DFT results

Formula  Space group  Case  Functional  Remark  Result
charge-compensated La/Ce co-doped polar orthorhombic ZrO₂ (Pca2_1) with La on 12.5% and Ce on 6.25% of cation sites and vacancies on 3.12% of O sites  -  zero stress, single Zr₂₆La₄Ce₂O₆₂ SQS, single domain, axis 1 ∥ long axis, axis 3 ∥ P (fluorite reference)  r2SCAN+rVV10  the polar phase is strongly distorted  clamped-ion piezoelectric constant e33 0.40 C/m²; internal-strain part of the piezoelectric constant e33 -1.09 C/m²; clamped-ion elastic constant C33 400 GPa
V + Te system (two neutral atoms in free space)  -  lowest electronic state found, unrestricted calculation  scalar-relativistic r2SCAN  spin-contaminated, so the true ground state's may differ  net number of unpaired spins (0.3 Å apart) 1; net number of unpaired spins (2.2 Å apart) 3
Pca2₁ Hf₀.₅Zr₀.₅O₂ with 3.12% Zn on cation sites, compensated by vacancies on 1.56% of O sites  -  (111)-oriented film at 0% biaxial strain, single Zr₁₆Hf₁₅ZnO₆₃ special quasirandom structure  LDA  not checked against measurements  mean static permittivity (at fixed strain) 23.1; static permittivity normal to the film (at fixed strain) 23.1; mean optical permittivity 5.29; static permittivity along the long axis a (at fixed strain) 20.0; static permittivity along b (at fixed strain) 24.8; static permittivity along the polar axis c (at fixed strain) 24.3
amorphous SiO₂ surface with an OH density of 4.1 nm⁻²  -  reaction [C2H3O2]* + HfCpCl3 → Cl* + [C2H3O2]Hf(C5H5)Cl2 (HfCpCl3 = trichloro(cyclopentadienyl)hafnium) at a full inhibitor layer of acetic acid (bound by AcOH + OH* → C2H3O2* + H2O; 3.4 per nm²), 1.45 nm² periodic slab, gas held at 10 Pa  transition-state theory on optB88-vdW//r2SCAN+rVV10  not checked against measurements; one patch of a glass that a learned potential made; the slab has a lower form; with estimated vibrations  Arrhenius activation energy of desorption of the gaseous product (250 °C) 1.23 eV; log10 of the rate constant of desorption of the gaseous product in s⁻¹ (250 °C) 8.0
the reaction Mo(N(CH3)2)4(g) + 20/3 O3(g) → Mo(s) + 8 CO2(g) + 12 H2(g) + 4 NO(g)  -  -  optB88-vdW//rev-vdW-DF2  this method missed its lab check, putting depositions too far uphill  electronic reaction energy -34.26 eV; reaction free energy with each gas at 1 bar (200 °C) -46.41 eV; reaction free energy with each gas at 1 bar (300 °C) -48.49 eV; reaction free energy with each gas at 1 bar (400 °C) -50.58 eV
MoSi2  I4/mmm  free-standing 1.81 nm thick (110) film, 8 atomic layers  r²SCAN  -  density of states at the Fermi level 0.332 states/(eV atom)
gaseous PtI2  -  name: platinum diiodide  ωB97M-V//ωB97X-D3(BJ)  not checked against measurements; the ion may have a lower form  adiabatic ionization energy 9.27 eV
reaction Pt(MeCp)* → Pt* + (MeCp)* on Pt(111)  -  -  harmonic transition-state theory on rev-vdW-DF2  this method missed its lab check on barriers  log10 of the forward rate constant in s⁻¹ (200 °C) 5.4; log10 of the forward rate constant in s⁻¹ (300 °C) 6.4; log10 of the forward rate constant in s⁻¹ (400 °C) 7.1; log10 of the backward rate constant in s⁻¹ (300 °C, per site at unit coverages) 9.1
the reaction cyclo[CH2CH2CH2CH2CH2]* → cyclo[CH2CH2CH2CH2CH]* + H* on Ni-terminated δ-Ni2Si(100) (axes b < a < c)  -  -  rev-vdW-DF2  -  C-H distance in the transition state (breaking bond) 1.68 Å; magnitude of the transition state's imaginary frequency (rigid slab) 807 cm-1; net Bader charge on the adsorbate in the transition state -0.11 e; zero-point correction to the forward barrier -0.14 eV
wz-Al₀.₇₅Sc₀.₂₅N with a cation-site In concentration of 12.5%  -  no applied stress, one SQS realization with cell contents Al₃₀Sc₁₂In₆N₄₈  PBEsol  -  longitudinal sound speed along c at open circuit 8.17 km/s
In + Re system (two neutral atoms in free space)  -  lowest-lying state found, measured from the free-atom dissociation limit  scalar-relativistic PBE0  not checked against measurements; lacks spin-orbit coupling, which matters here  interaction energy (1.8 Å apart) 9.171 eV; interaction energy (2 Å apart) 2.968 eV; interaction energy (2.2 Å apart) 0.405 eV; interaction energy (2.4 Å apart) -0.666 eV
gaseous SnMe3F  -  name: fluorotrimethyltin  B2GP-PLYP-D3(BJ)//ωB97X-D3(BJ)  not checked against measurements; the ion is at best metastable; a dipole-bound anion wouldn't show in this basis  adiabatic electron affinity -0.24 eV
otherwise clean Si (001)-2×1 surface with +3.0% in-plane lattice strain  -  reaction Cl* + H* → HCl(g) (recombinative desorption) at neighbouring atoms of two dimers in one row (Si-Cl and Si-H), in-plane supercell area 2.51 nm²  transition-state theory on rev-vdW-DF2//r2SCAN+rVV10  r2SCAN+rVV10 missed its lab check on barriers; a bare dimer is flat rather than buckled in some state; a lower path may exist; on this stretched face a flat dimer may be lower; the products lie above the transition state; the saddle may be that of another motion  log10 of the rate constant of crossing the barrier in s⁻¹ (400 °C) -2.5; log10 of the rate constant of crossing the barrier in s⁻¹ (600 °C) 1.3; log10 of the rate constant of crossing the barrier in s⁻¹ (800 °C) 3.7; log10 of the rate constant of crossing the barrier in s⁻¹ (1000 °C) 5.3
monoclinic ZrO2  P21/c  La on Zr's site, charge +1, spin 1, about C1 symmetry, nucleus: Zr with 7 O at 2.01 to 2.35 Å, 2.13 Å from the atom with the most spin  HSE06  a lower, rearranged state exists; the isotropic part is numerically unsure by about 3 MHz; the isotropic part lacks core polarization  principal ⁹¹Zr hyperfine value (smallest in size) 6.37 MHz; principal ⁹¹Zr hyperfine value (middle in size) 7.83 MHz; principal ⁹¹Zr hyperfine value (largest in size) 8.66 MHz
gas-phase ion-pair formation e⁻ + MoOCl(OMe) → MoCl(OMe)⁺ + O⁻ + e⁻  -  -  CCSD(T)//ωB97X-D3(BJ)  not checked against measurements; some of this molecule's thresholds have a large triples correction  thermochemical threshold energy at 0 K 12.80 eV
5-fold site of α-AlF₃(01-12)  -  reaction AlI2* + F* → Al vacancy + AlFI2(g) at a top Al atom (originally bonded to 5 F), 1.92 nm² slab cell  rev-vdW-DF2//r2SCAN+rVV10  not checked against measurements; a state may be metastable  desorption energy of the etch product 3.21 eV
carbon-doped oxide (SiCOH) with one CH3 per Si (amorphous Si₂₂C₂₂O₃₃H₆₆ model)  -  reaction Si-O + HBr → Si-Br + H-O of one molecule with one Si-O bond, at one 1.63 Å bond picked as typical, with the attacked Si bonded to 3 O and 1 C, and the leaving O to 2 Si at an angle of 133° to the bond, before the molecule comes  r2SCAN+rVV10  the glass is a bond-switching model  Bader charge of the attacked Si 3.15 e; Bader charge of the leaving O -1.64 e
ruthenium  P6₃/mmc, No. 194  H interstitial at the (10-12) coherent twin boundary  r²SCAN  not checked against measurements  segregation energy (on the lowest site in the fault, negative if bound) -0.110 eV
silicon carbide  F-43m, No. 216  substitutional P on the Si sublattice at an anti-phase boundary on (110), after in-plane rigid-body translation from the ideal configuration, in the +1 charge state  r²SCAN  not checked against measurements; the reference site may not be converged  segregation energy (on the site nearest the fault plane, negative if bound) -0.782 eV
low-density a-InGaZnO₄ (ρ = 5.53 g/cm³)  -  Zn atom (bonded to 5 O at 1.99 to 2.37 Å), quenched structure 8, no defects  r2SCAN with semicore states  such values missed their lab check; a learned potential made the glass; the sign means little, as η is near 1  quadrupole coupling C_Q of ⁶⁷Zn -15.6 MHz
MoOBr4 adsorbed on Mo/N-terminated β-Mo2N(001)  -  -  optB88-vdW//rev-vdW-DF2  the same calculation in rev-vdW-DF2 missed its lab check  adsorption energy (negative if bound) -6.47 eV; formation energy (against Mo(s), HBr(g), H2O(g) and H2(g)) -7.89 eV
single Al-for-Si substitution 2.8 Å deep in the Si/Ti-terminated C54-TiSi₂(131) slab  -  indexed with a < b < c  rev-vdW-DF2  -  height of Al above the clean surface's top atoms -2.84 Å; displacement of Al from the lattice site 0.04 Å; distance from Al to the nearest Si 2.54 Å; distance from Al to the nearest Ti 2.61 Å; Bader charge of Al 0.89 e; largest displacement of a host atom 0.09 Å
hydrogenated amorphous silicon carbide (a-SiC:H, 42 at.% H, Si₄₀C₄₄H₆₀ cell)  -  reaction Si-CH3 + H2O → Si-OH + CH4 of one molecule with one Si-CH3 bond, at one 1.88 Å bond picked for a low transition state, with the attacked Si bonded to 2 C and 2 Si, and the leaving C to 3 H and 1 Si at angles of 108°, 109° and 114° to the bond  transition-state theory on r2SCAN+rVV10  not checked against measurements; the glass is a bond-switching model; may be several orders of magnitude too high; no tunnelling or back reaction  log10 of the rate constant in s⁻¹ (once the molecule is beside the bond, 25 °C) -16.5; log10 of the rate per bond in s⁻¹ (in equilibrium with the gas at 1 bar, 25 °C) -20.5
Ga(OH)₂(H₂O)–PH₂ + H2O (aqueous Ga–P cleavage, GaP cluster model)  -  4 extra explicit H2O, pure water, hydrolysis reaction  ωB97M-V/SMD//B3LYP-D4  this method missed its lab check; includes the metal's uptake of water; the metal may hold too few waters  Gibbs energy of the reactant complex relative to the separated reactants (25 °C) -9.2 kJ/mol; Gibbs energy of the first transition state relative to the separated reactants (2 H transfers, 25 °C) 65.6 kJ/mol; Gibbs energy of the intermediate relative to the separated reactants (with the bond whole and no new group other than water on the metal, 25 °C) 10.0 kJ/mol; Gibbs energy of the product complex relative to the separated reactants (25 °C) -11.9 kJ/mol